Simulation summary

Neutral Vac_O (site 3 of 3) in MgO4S (Pmn21) (24-atom host supercell, chemical potentials taken from the elemental phases) was studied in WC (remark: doubtful: it includes the strain energy of another functional's geometry), where its ΔEf equals 3.37 eV. A neutral S vacancy (site 3 of 7) in Cd3HgZn3S7 (R3m) (42-atom cell, from the pure elements) was studied in SevenNet-l3i5 (machine-learned potential), where its ΔEf equals 1.84 eV. Within r2SCAN-L, neutral C_i in HfK3O9Ta2 (P-3m1) (45-atom host supercell, chemical potentials taken from the elemental phases) (remark: doubtful: it includes the strain energy of another functional's geometry) is found to have a ΔEf of 0.68 eV. Within PET-OMat-S (machine-learned potential), a neutral B vacancy in BaB6 (Pm-3m) (28-atom cell, B-rich) is found to have a ΔEf of 4.39 eV. Within DFT-LDA, a neutral Se-on-In antisite in InSnSe3 (P-1) (30-atom cell, from the pure elements) (remark: doubtful: it includes the strain energy of another functional's geometry) is found to have a ΔEf of 1.97 eV. Within DFT (PBEsol), neutral Vac_Zr (site 2 of 2) in N6Nb3TiZr2 (P3m1) (48-atom host supercell, chemical potentials taken from the elemental phases) is found to have a ΔEf of 3.31 eV. Within DFT (PBEsol), neutral Vac_Mo (8-fold site) in Mo2Ta2W (Fmm2) (35-atom host supercell, chemical potentials taken from the elemental phases) is found to have a ΔEf of 4.10 eV. Within r2SCAN meta-GGA, neutral Vac_Co (next to 5 Co and 6 Si) in Co3Si2 (P-6m2) (Co-rich limit, 30-atom supercell) (remark: doubtful: the cells may differ in a second way, such as a distortion that only some of them made, so their differences needn't come from the stated change) is found to have a ΔEf of 1.38 eV. Within MACE-MPA-0 (machine-learned potential), neutral Ga_Mg (next to 3 Ga, 4 Mg and 4 Pt) in GaMg4Pt2Si (P-6m2) (32-atom host supercell, chemical potentials taken from the elemental phases) is found to have a ΔEf of 0.40 eV. Neutral Vac_Ag (site 4 of 4) in Ag7In3 (P-1) (In-rich limit, 30-atom supercell) was studied in r2SCAN+D3(BJ), where its ΔEf equals 0.57 eV. Within r2SCAN+D3(BJ), a neutral H interstitial in Y8Si3Te3Se (R-3m) (30-atom cell, from the pure elements) is found to have a ΔEf of -0.63 eV. Within PET-MAD-S 1.6 (machine-learned potential), neutral Li_i in Al4AsN2P (P3m1) (32-atom host supercell, chemical potentials taken from the elemental phases) is found to have a ΔEf of 0.12 eV.